Simulation summary

compound; symmetry; case; method; result
InAl3Sb2P2; P3m1; uniaxial strain ∥ [1-100]: +1.5%; r2SCAN; "strain energy 1.744 meV atom⁻¹; uniaxial normal stress (compression negative) 1.428 GPa"
Ba2ScO3F; P4/nmm; uniaxial strain ∥ [001]: -2.4%; vdW-DF-C09; "strain energy 3.651 meV atom⁻¹; uniaxial normal stress (compression negative) -2.994 GPa"
RbLiSnCl6; P312; -0.8% biaxial strain in the (0001) plane; PET-OMat-S+D3(BJ) (machine-learned potential); "strain energy 0.340 meV atom⁻¹; avg. in-plane stress (+ = tension) -0.243 GPa"
MnAlSn; Pnma; +0.8% isotropic strain within the (001) plane; PET-OMat-S (machine-learned potential); "strain energy 0.568 meV atom⁻¹; avg. in-plane stress (+ = tension) 0.756 GPa"